{"formula": "Ge7SiC4", "sg": "P3m1", "case": "neutral Si-on-Ge antisite (site 5 of 7), 36-atom cell", "xc": "HSE06", "mean density of states in a window of roughly ±0.4 eV centred on E_F [states/eV per atom]": 0.141}